1. bare monoclinic HfO2(-111), surface O atom (bonded to 2 Hf, and to Zr of the adsorbate; level with the adsorbate-free surface's top heavy atom) beside the adsorbed product of the step Zr(NMe2)4 → Zr(NMe2)3* + NMe2*, coverage 0.76 per nm²: r²SCAN on r²SCAN+rVV10 geometries (remark: the product may have lower forms) Bader charge of O (ground state) -1.26 e, Bader charge of O (with the core hole, counting its charge) -0.78 e
2. beta-Ga2O3 (space group C2/m), S on O's site next to a vacancy of Ga, charge -3, on the Ga site with 4 O at 1.84 to 1.87 Å, the Ga site with 4 O at 1.84 to 1.87 Å, the Ga site with 4 O at 1.84 to 1.87 Å and the O site with 3 Ga at 1.84 to 1.94 Å: DFT-r2SCAN Bader charge of O (one atom 3.4 Å from the defect's centre) -1.29 e, Bader charge of O (mean over 2 atoms 3.9 Å from the defect's centre) -1.30 e, Bader charge of Ga (mean over 2 atoms 5.5 Å from the defect's centre) 1.84 e, Bader charge of O (one atom 5.5 Å from the defect's centre) -1.27 e
3. bare, unpassivated (-111) surface of the monoclinic polymorph of ZrO$_{2}$, O atom (bonded to C, and to Zr of the surface; one of 2 alike) of intact adsorbed CO2, adsorbate coverage of 0.75 per nm²: r²SCAN on r²SCAN+rVV10 geometries Bader charge of O (ground state) -1.23 e, Bader charge of O (with the core hole, counting its charge) -0.71 e, adsorbate's gain of Bader electrons with the core hole (which overstates the charge transfer) 0.37, range of the initial-state O 1s shifts over the like atoms (highest less lowest) 0.11 eV